DFT results

formula  space group  case  theory  remark  result  lab value
tetragonal Zr₅Se₄  No. 87  -1% strain applied along the [110] axis  GAM  -  computed energy band gap 0.0 eV  -
AuTlI4  C2/m  at 1 GPa  HSEsol  -  computed minimum vertical band gap 0.900 eV; median ħω of optical transitions 2.781 eV  -
tetragonal K₂NiH₄  No. 139  keeping the Rb₂NiH₄ lattice  DFT-HSE06  -  computed energy band gap 2.9 eV  -
orthorhombic InGa₄Sb₅  No. 44  -  DFT-PBEsol  -  heat of formation -0.1 eV/atom  -
monoclinic Ga₂Al₃O₈  No. 12  -1% strain applied along the [100] axis  MACE-MPA-0 (machine-learned potential)  -  average volume per atom 10 A^3/atom  -
hexagonal Ga₂AsTe  No. 194  -  MACE-MPA-0 (machine-learned potential)  -  G_Hill 19.56 GPa; VRH Young's modulus 52.77 GPa; elastic stiffness coefficient c11 88.12 GPa; elastic stiffness coefficient c12 47.37 GPa; elastic stiffness coefficient c13 40.89 GPa; elastic stiffness coefficient c33 88.67 GPa  -
rhombohedral Mg₂LaTaO₆  No. 148  pressurized to 7.5 GPa  DD-RSH-CAM  -  computed minimum vertical band gap 7.187 eV; median ħω of optical transitions 11.98 eV  -
monoclinic InCrO₂  No. 12  ε_biax = -1.5% in the (010) plane  DFT-PBEsol  -  average volume per atom 12 A^3/atom  -
orthorhombic Zr₃Co₄Ge₄  No. 71  -  rSCAN  -  computed energy band gap 0.0 eV  -
trigonal CaBiF₆  No. 147  -  SevenNet-l3i5 (machine-learned potential)  doubtful  heat of formation -2.7 eV/atom  -
LaNiO2  P4/mmm  +1.6% uniaxial strain along [001]  optPBE-vdW  doubtful  strain energy Es 2.128 meV atom⁻¹; uniaxial stress σ (positive in tension) 3.405 GPa  -
tetragonal Hf₂Ni₂Au  No. 127  -  DFT-PBEsol  -  N(E) within ~0.2 eV of EF 0.545 states/eV per atom  -
monoclinic Ti₃Co₂RuSi₃  No. 8  -  PET-OMat-S (machine-learned potential)  -  heat of formation -0.4 eV/atom  -
hexagonal TiPdGe  No. 189  +1% strain applied along the [11̄00] axis  DFT-PBEsol  -  computed energy band gap 0.0 eV  -
triclinic C₁₈H₁₈Cl₂N₂O₂  No. 2  ε_biax = -1% in the (010) plane  r2SCAN+rVV10  -  me* 3.20 m0  -
rhombohedral PdHgF₆  No. 148  -  DFT-r2SCAN  -  average volume per atom 14 A^3/atom  -
monoclinic Rb₂LiI₃Br₆  No. 12  -  DFT-HSE06  -  D_calc 3.311 g/cc; average nearest-neighbor distance 2.747 Å; a-axis lattice constant 18.49 Å; length of lattice vector b 7.620 Å; cell length c 7.750 Å; conventional unit-cell parameter β 107.5 deg  -
orthorhombic LaMoN₃  No. 40  keeping the YMoN₃ lattice  BEEF-vdW  -  onset of the high-absorption region (α ≥ 10/μm) 2.096 eV; R(589 nm) 32.78 %; RI at 589 nm 3.611; imaginary refractive index (589 nm) 0.478; RI at 193 nm 2.132; imaginary refractive index (193 nm) 1.633  -
cubic HfFe₂Al  No. 225  -2% strain applied along the [110] axis  DFT-HSE06  -  magnetic moment 0.2 Bohr magnetons per atom  -
tetragonal SrAl₂S₄  No. 97  -  DFT-PBEsol  doubtful  hole effective mass mh* harmonically averaged over directions 1.338 m0  -
SrNiAgSi  R3m  -  DFT-HSE06  -  computed energy band gap 0.0 eV  -
PdPt3Se8  R-3  +2.4% biaxial strain in the (0001) plane, other dimensions held  DFT-r2SCAN  -  average nearest-neighbor distance 2.583 Å; d_min(Se–first shell) 2.566 Å; maximum first-shell bond length around selenium 2.827 Å  -
CdAlInS2Te2  C2  -  mBJ  doubtful  hole effective mass mh* harmonically averaged over directions 0.533 m0  -
cubic NbCo₃  No. 225  keeping the NbCu₃ lattice  DFT-HSE06  -  magnetic moment 1.2 Bohr magnetons per atom  unstrained NbCo3 (C15, Fd-3m): saturation moment per atom = 0.128 μB